{"formula": "HfO2", "sg": "Pca21", "case": "vacancy of Hf, charge -1, spin 1/2, about C1 symmetry", "xc": "PBEsol on HSE06 geometries", "remark": "the state is in doubt; the electron may be partly the host's own", "net spin on all the Hf atoms [electrons]": 0.01, "net spin on all the O atoms [electrons]": 0.99}